First-principles data

Compound	Case	Method	Remark	Result
atomic F on the Si/Ti-terminated C54-TiSi2(131) surface	axes a < b < c, 1.4 F atoms/nm², most stable site	r2SCAN+rVV10 on rescaled rev-vdW-DF2 geometries	the same calculation in rev-vdW-DF2 missed its lab check on pure metals	adsorption energy of F from gaseous HF with release of ½ H₂(g), negative for exothermic adsorption -2.14 eV
(2×2) reconstruction of clean GaAs(111)A	reaction InCl(g) → InCl* (adsorption of a growth species), 1.66 nm² surface cell	HSE06-D3(BJ)//r2SCAN+rVV10	not checked against measurements	E_ads (negative for exothermic adsorption) -0.83 eV
adsorbed B atom on ZrSi₂(021) with Si termination	c < a < b axes, B loading 1.6 atoms/nm², energetically preferred site	RPBE on rescaled rev-vdW-DF2 geometries	the same calculation in rev-vdW-DF2 missed its lab check on pure metals	boron adsorption energy ΔE_ads referenced to BH₃(g) − 3/2 H₂(g) (negative values are exothermic) -0.52 eV
clean InAs(110)	reaction As2(g) → As2* (adsorption of a growth species), 1.57 nm² cell	rev-vdW-DF2//r2SCAN+rVV10	not checked against measurements; includes a rearrangement of the surface	E_ads (negative for exothermic adsorption) -1.13 eV
atomic H on the Si-terminated hexagonal MoSi2(10-11) surface	1.4 H atoms/nm², most stable site	RPBE on rescaled rev-vdW-DF2 geometries	the same calculation in rev-vdW-DF2 missed its lab check on pure metals	hydrogen adsorption energy E_ads referenced to gas-phase 1/2 H₂ (negative values are exothermic) -0.32 eV